First-principles data

- baddeleyite (ZrO₂), carbon-for-oxygen substitution adjacent to a strontium-for-zirconium substitution, charge +1, spin 1/2, on the O site with 3 Zr at a mean 2.09 Å, about C1 symmetry, nucleus: O with 4 Zr at 2.09 to 2.35 Å, 2.58 Å from the atom with the most spin: PBEsol on HSE06 geometries (remark: this charge is never the stable one) isotropic part of the ¹⁷O hyperfine tensor -1.70 MHz, electron–nuclear dipolar coupling constant T for ¹⁷O (A∥ = A_iso + 2T) -2.39 MHz, ¹⁷O quadrupole coupling constant -1.20 MHz, N↑ − N↓ in the atom's Voronoi cell 0.021 electrons
- a single Bi adatom on W(211): RPBE (remark: the same calculation in r2SCAN+rVV10 missed its lab check on metal adatoms) E_ad, free-atom reference (negative for exothermic adsorption) -4.101 eV
- Mg,Nb-codoped polar orthorhombic ZrO₂ (Pca2₁) with 6.25% Mg and 12.5% Nb on the cation sites, zero stress, one Zr₂₆Nb₄Mg₂O₆₄ special quasirandom structure (SQS): HSE06 on r2SCAN+rVV10 geometries (remark: not checked against measurements) calculated bandgap (counting any defect levels) 4.42 eV
- amorphous In-Zn oxide (In:Zn = 5:1), O atom (of a hydroxyl; neighbours Zn at 1.91 Å (which has 3 O), Zn at 1.96 Å (4 O); H at 1.000 Å; 1.0 Å from the defect) at interstitial H (charge -1; as a hydroxyl; nearest metals Zn at 2.4 Å, Zn at 2.4 Å, Zn at 2.5 Å, In at 2.5 Å and In at 3.1 Å): LAK on r2SCAN geometries (remark: such values missed their lab check; a learned potential made the glass; metals trap two of the electrons, and in HSE06 such forms are almost never as stable as charge +1; includes a lasting rearrangement of the glass) NQCC C_Q for ¹⁷O 5.02 MHz, quadrupole asymmetry parameter η 0.84
- β-Si₃N₄(0001) functionalized with 6.0 NH₂ and 6.0 NH per square nanometer, reaction N-H* + N-Sn(NMe2)3* → (N)2Sn(NMe2)2* + HNMe2 (later ligand exchange; following N-H* + Sn(NMe2)4 → N-Sn(NMe2)3* + HNMe2; the grafted Sn is bonded to one NH of the surface), A_cell = 1.50 nm²: r2SCAN+rVV10 (remark: may be largely strain) zero-point correction to the reaction energy to the separated products -0.02 eV
- splitting of surface-bound NiI into adsorbed nickel and iodine atoms on Al-terminated NiAl(100): rev-vdW-DF2 (remark: this method puts whole depositions too far uphill) surface reaction energy ΔE, each adsorbate in its own cell 0.11 eV
- interstitial O near the interface of amorphous HfO2 on amorphous Al2O3, 5.5 Å into the amorphous Al2O3 from interface 1, bonded to 1 Al + 1 O at charge +1, bonded to 3 Al at charge -2, Fermi level at the VBM of amorphous HfO2, against O2 molecules: HISS (remark: one site in one model; not converged with the cell's size; not checked against measurements) ΔH_f (q = -2) 5.87 eV
- single S adatom on bare W-terminated WC(0001): r2SCAN+rVV10 (remark: not checked against measurements) E_ad, free-atom reference (negative for exothermic adsorption) -6.849 eV
- V₂N (P3̄1m, no. 162), palladium-for-vanadium substitution, Δμ_i ≤ 0 and vacancy E_f ≥ 0 as the only bounds on the rich limits, no limits from other compounds: optB86b-vdW on r2SCAN geometries (remark: not checked against measurements) dissolution energy of Pd from bulk Pd (V-rich) 2.92 eV, dissolution energy of Pd from bulk Pd (N-rich) 1.27 eV
- bare Ge(100), with buckled dimers (p(2×2)), O atom (bonded to O, and to Ge of the surface; one of 2 alike) of intact adsorbed O3, coverage 0.78 per nm²: r2SCAN+rVV10 (remark: at best metastable, as a reacted form is lower) interatomic distance between bonded O atoms 1.45 Å, bond length between adsorbate O and surface Ge 1.86 Å, perpendicular height above the outermost heavy atom of the adsorbate-free substrate 1.3 Å
- VSi₂ (P6₂22, no. 180), isolated 0.41 nm thick (101̄1) slab, 9 atomic planes thick, silicon outermost on each side, initially 0.60 Å from the silicon plane beneath, conduction along [112̄3̄] at 300 K: PBEsol on rescaled r2SCAN geometries (remark: not checked against measurements; very sensitive to the Fermi level) width-normalized ballistic conductance 1.08 G₀/nm, area-specific ballistic conductance G_bal/A 0.206 ×10¹⁵ S/m², ballistic G/A as a fraction of the bulk value 0.440, fraction of bulk conductivity at the same constant scattering time 0.182, ratio of majority-spin to total ballistic conductance 47 %
- ferroelectric orthorhombic HfO₂, tungsten-for-hafnium substitution, charge -2, spin 1, about C1 symmetry, nucleus: Hf with 7 O at 2.04 to 2.30 Å and 1 W at 2.88 Å, 2.88 Å from the atom with the most spin: HSE06 hybrid DFT (remark: hardly checked against measurements for such a metal; this charge is never the stable one; the electron may be partly the host's own; the isotropic part lacks core polarization) smallest-magnitude principal value of the ¹⁷⁷Hf hyperfine tensor -8.26 MHz, intermediate-magnitude principal value of the ¹⁷⁷Hf hyperfine tensor -8.63 MHz, hafnium-177 hyperfine interaction tensor eigenvalue farthest from zero -11.3 MHz
- amorphous Ga₂O₃, Ga atom (bonded to 4 O; 3.90 Å from the defect) at an O vacancy holding one H (charge +1; as H on metal; the missing O was bonded to 3 Ga; nearest metals Ga at 1.9 Å, Ga at 2.0 Å, Ga at 2.4 Å, Ga at 2.8 Å and Ga at 3.6 Å): r2SCAN meta-GGA (remark: such values missed their lab check; a learned potential made the glass) C_Q (e²qQ/h) of ⁷¹Ga -11.0 MHz, quadrupole asymmetry parameter η 0.64
- a-InZnO (In:Zn = 1:5), O atom (neighbours Zn at 1.91 Å (which has 4 O), Zn at 1.96 Å (3 O), Zn at 2.03 Å (4 O), In at 2.16 Å (5 O); 2.51 Å from the defect) at an O vacancy (charge 0; the missing O was bonded to 1 In and 3 Zn; nearest metals Zn at 1.7 Å, Zn at 1.7 Å, Zn at 1.7 Å, In at 2.5 Å and In at 3.4 Å), broadening = 1 eV, energy calibrated to expt. ZnO peak: r2SCAN with half a core hole (remark: not checked against measurements; a learned potential made the glass) O K-edge absorption intensity at the top of peak 1 of 2 (as a cross section) 0.90 Mb, X-ray absorption cross-section σ at the 2nd of 2 O K-edge peaks 1.29 Mb
- substrate-free ZrO₂ film with a thickness of 6 cation layers, cut parallel to the (001) plane of the polar Pca21 crystal, polar c axis, 1×2 cell, 2 OH⁻ on the P+ face and 2 H⁺ on the P− face, 1 Be_Zr + 1 V_O per 53 Å² cell, Be in the outermost cation layer of the P− face: r2SCAN+rVV10 (remark: not checked against measurements; sensitive to the arrangement of H) Δ[E_vac(+P face) − E_vac(−P face)] on doping -0.33 eV
- Ta₂O₅ (amorphous, OH surface density 4.7/nm²), etch step *Ta + *OH + HF(g) + NH3(g) → *Ta-F + H2O(g) + NH3(g) (HF turning OH into H2O, with NH3 as the proton's relay), at a site with one Ta that starts bonded to O at 1.88, O at 1.89, O at 1.90, O at 1.91 and O at 2.05 Å, 1.27 nm² cell: RPBE//r2SCAN+rVV10 (remark: not checked against measurements; one patch of a glass that a learned potential made; the surface is metastable, as it has a lower form) co-adsorption energy of the two reactant molecules (negative if bound) -0.98 eV, ΔE (separated reactants → separated products) -0.49 eV, overall reaction energy at the best site identified (reactants and products both separated) -0.61 eV, final-state energy relative to the separated reactants (products still adsorbed) -1.21 eV